K2Pd3IrTe4 (P-4m2), wavelength: 633, thickness: 10
functional: DFT (r2SCAN)
CIE a*: 0.00
b* value: -4
CIELAB chroma C*ab: 4
α_sol (flat surface): 50 %
visible light transmittance of a film 10 nm thick: 68 %
bandwidth of hyperbolic dispersion: 0.00 eV

NaHg intermetallic (#65), wavelength: 800, thickness: 10
functional: DFT-PBEsol
CIE a*: 0.00
b* value: 1
CIELAB chroma C*ab: 1
α_sol (flat surface): 26 %
visible light transmittance of a film 10 nm thick: 39 %
bandwidth of hyperbolic dispersion: 0.13 eV

mercury tantalum sulfide (HgTaS2) (#57), wavelength: 1016, thickness: 10
functional: DFT (r2SCAN)
CIE a*: 6
b* value: -8
CIELAB chroma C*ab: 10
α_sol (flat surface): 60 %
visible light transmittance of a film 10 nm thick: 72 %
bandwidth of hyperbolic dispersion: 1.49 eV

Rb2AuTl intermetallic (#225), wavelength: 633, thickness: 10
functional: DFT-PBEsol
CIE a*: 66
b* value: 3
CIELAB chroma C*ab: 66
α_sol (flat surface): 34 %
visible light transmittance of a film 10 nm thick: 91 %
bandwidth of hyperbolic dispersion: 0.00 eV

lithium magnesium germanide (LiMgGe) (#216), wavelength: 300, thickness: 10
functional: DFT-PBEsol
CIE a*: 33
b* value: -25
CIELAB chroma C*ab: 41
α_sol (flat surface): 43 %
visible light transmittance of a film 10 nm thick: 81 %
bandwidth of hyperbolic dispersion: 0.00 eV

calcium hafnium sulfide (CaHf3S6) (#12), wavelength: 633, thickness: 10
functional: DFT-PBEsol
CIE a*: -11
b* value: -13
CIELAB chroma C*ab: 17
α_sol (flat surface): 61 %
visible light transmittance of a film 10 nm thick: 68 %
bandwidth of hyperbolic dispersion: 0.89 eV

YCBr (#12), wavelength: 633, thickness: 10
functional: DFT-PBEsol
CIE a*: 15
b* value: 7
CIELAB chroma C*ab: 16
α_sol (flat surface): 55 %
visible light transmittance of a film 10 nm thick: 90 %
bandwidth of hyperbolic dispersion: 1.93 eV

Cu14ZnB22O33 (#8), wavelength: 633, thickness: 10
functional: DFT (r2SCAN)
CIE a*: -5
b* value: 31
CIELAB chroma C*ab: 31
α_sol (flat surface): 48 %
visible light transmittance of a film 10 nm thick: 72 %
bandwidth of hyperbolic dispersion: 0.86 eV

calcium platinum nitride (CaPtN) (#123), wavelength: 633, thickness: 10
functional: DFT-PBEsol
CIE a*: -2
b* value: 2
CIELAB chroma C*ab: 3
α_sol (flat surface): 47 %
visible light transmittance of a film 10 nm thick: 45 %
bandwidth of hyperbolic dispersion: 1.36 eV

LiAu2Al intermetallic (#225), wavelength: 633, thickness: 10
functional: DFT (r2SCAN)
CIE a*: 8
b* value: -7
CIELAB chroma C*ab: 11
α_sol (flat surface): 20 %
luminous transmittance T_lum at a film thickness of 10 nm: 26 %
bandwidth of hyperbolic dispersion: 0.00 eV

KW2O6 (P4/m), wavelength: 633, thickness: 10
functional: DFT (r2SCAN)
CIE a*: 38
b* value: -4
CIELAB chroma C*ab: 38
α_sol (flat surface): 53 %
visible light transmittance of a film 10 nm thick: 97 %
bandwidth of hyperbolic dispersion: 0.17 eV

MoSi2-type TaNi2, wavelength: 633, thickness: 10
functional: DFT-PBE
CIE a*: -1
b* value: -6
CIELAB chroma C*ab: 6
α_sol (flat surface): 46 %
luminous transmittance T_lum at a film thickness of 10 nm: 12 %
bandwidth of hyperbolic dispersion: 0.00 eV

hafnium zirconium nitride (HfZrN2) (#166), wavelength: 633, thickness: 10
functional: DFT-PBEsol
CIE a*: -3
b* value: 12
CIELAB chroma C*ab: 13
α_sol (flat surface): 12 %
visible light transmittance of a film 10 nm thick: 64 %
bandwidth of hyperbolic dispersion: 0.00 eV

LiZr3C2O2 (#166), wavelength: 633, thickness: 10
functional: DFT (r2SCAN)
CIE a*: 5
b* value: 22
CIELAB chroma C*ab: 23
α_sol (flat surface): 57 %
visible light transmittance of a film 10 nm thick: 49 %
bandwidth of hyperbolic dispersion: 1.07 eV

Sr14C38P7 (P-3), wavelength: 633, thickness: 10
functional: r2SCAN+rVV10
CIE a*: -4
b* value: 8
CIELAB chroma C*ab: 9
α_sol (flat surface): 60 %
visible light transmittance of a film 10 nm thick: 68 %
bandwidth of hyperbolic dispersion: 1.30 eV

strontium niobium oxide (SrNb2O5) (#141), wavelength: 633, thickness: 10
functional: DFT-PBEsol
CIE a*: 44
b* value: 23
CIELAB chroma C*ab: 50
α_sol (flat surface): 48 %
visible light transmittance of a film 10 nm thick: 82 %
bandwidth of hyperbolic dispersion: 0.45 eV